Calculated properties

Within GGA-PBEsol, KMg4PAs2 (P4/mmm) is found to have a hole effective mass (harmonic mean over directions) of 0.592 m0, a polycrystalline shear modulus in the Voigt-Reuss-Hill approximation of 12.37 GPa, a Hill-averaged Young's modulus of 32.50 GPa, a second-order elastic constant C11 of 86.76 GPa and a second-order elastic constant C12 of 14.19 GPa.
Within MACE-MPA-0 (machine-learned potential), LuCu7O12 (Im-3) is found to have a polycrystalline shear modulus in the Voigt-Reuss-Hill approximation of 59.00 GPa, a Hill-averaged Young's modulus of 159.5 GPa, a second-order elastic constant C11 of 244.2 GPa, a second-order elastic constant C12 of 147.5 GPa, a second-order elastic constant C44 of 67.43 GPa and a νH of 0.352.
Rb3CoH6 (Fm-3m) was studied in DFT-LDA, where its heat of formation equals -0.36 eV/atom.
Within GGA-PBEsol, K2HfTaO6 (I4/mmm) is found to have a volume of 13.4 Å³/atom.